At the DFT (PBEsol) level, a neutral missing Ca atom in Ir<sub>2</sub>NbTiCa (space group I-4m2, no. 119) (25-atom cell, from the pure elements) shows a formation energy E<sub>f</sub> of 3.8 eV.
According to DFT (r2SCAN), a neutral Rh vacancy (12-fold site) in Y3Rh9Sn3Si2 (space group P-62m) (34-atom cell, from the pure elements) has a formation energy E<sub>f</sub> of 2.3 eV.
According to r2SCAN-L, a neutral N interstitial in CuAg<sub>4</sub> (space group C2/m, no. 12) (30-atom cell, Cu-rich) (remark: doubtful: it includes the strain energy of another functional's geometry) has a formation energy E<sub>f</sub> of 2.3 eV.
According to DFT-LDA, a neutral N interstitial in Y4AsTe3 (space group Cmmm) (32-atom cell, from the pure elements) (remark: doubtful: it includes the strain energy of another functional's geometry) has a formation energy E<sub>f</sub> of -1.8 eV.
According to MS0, a neutral Ir-on-B antisite defect in Ir<sub>3</sub>B<sub>2</sub> (space group Fdd2, no. 43) (30-atom cell, Ir-rich) (remark: doubtful: it includes the strain energy of another functional's geometry) has a formation energy E<sub>f</sub> of 4.0 eV.
According to DFT (PBEsol), a neutral missing As atom (site 2 of 3) in ordered InP<sub>0.625</sub>As<sub>0.375</sub> (space group P3m1, no. 156) (48-atom cell, from the pure elements) (remark: doubtful) has a formation energy E<sub>f</sub> of 2.1 eV.
At the DFT (r2SCAN) level, a neutral vanadium-on-Ni antisite defect (next to 12 Ni) in Ni<sub>7</sub>V (space group Fm-3m, no. 225) (32-atom cell, Ni-rich) shows a formation energy E<sub>f</sub> of -1.1 eV.
At the PET-OMAD-S (machine-learned potential) level, a neutral missing Pd atom (site 1 of 3) in Pd<sub>12</sub>Sr (space group Immm, no. 71) (26-atom cell, Pd-rich) shows a formation energy E<sub>f</sub> of 1.4 eV.
At the DFT (PBEsol) level, a neutral missing Ca atom in Ir<sub>2</sub>CaSi (space group I4<sub>1</sub>/amd, no. 141) (32-atom cell, from the pure elements) shows a formation energy E<sub>f</sub> of 4.2 eV.
At the PET-OMat-S (machine-learned potential) level, a neutral C vacancy (site 1 of 2) in Ge2Si3C3 (space group Amm2) (32-atom cell, from the pure elements) shows a formation energy E<sub>f</sub> of -0.9 eV.
According to SCAN, a neutral O interstitial in OsBaTeO<sub>6</sub> (space group P312, no. 149) (27-atom cell, from the pure elements) (remark: doubtful: it includes the strain energy of another functional's geometry) has a formation energy E<sub>f</sub> of 0.5 eV.
At the PET-OMat-S (machine-learned potential) level, a neutral In-on-Sb antisite (site 4 of 4) in In5AlAs2Sb4 (space group Pmm2) (24-atom cell, from the pure elements) (remark: doubtful) shows a formation energy E<sub>f</sub> of 0.1 eV.
According to MEAM (force field), a neutral Ni interstitial in nickel (space group R-3m, no. 166) (27-atom cell, from the pure elements) has a formation energy E<sub>f</sub> of 5.6 eV.
At the DFT (PBEsol) level, a neutral Ge vacancy (site 5 of 5) in Ge13Si (space group R3) (42-atom cell, Si-rich) (remark: doubtful) shows a formation energy E<sub>f</sub> of 2.4 eV.
At the DFT (r2SCAN) level, a neutral As-on-Al antisite defect in AlB<sub>2</sub>As<sub>3</sub> (space group P3m1, no. 156) (54-atom cell, from the pure elements) shows a formation energy E<sub>f</sub> of 2.2 eV.
At the WC level, a neutral Y-on-Pd antisite defect in Ga<sub>2</sub>PdY (space group Cmcm, no. 63) (32-atom cell, from the pure elements) (remark: doubtful: it includes the strain energy of another functional's geometry) shows a formation energy E<sub>f</sub> of 2.7 eV.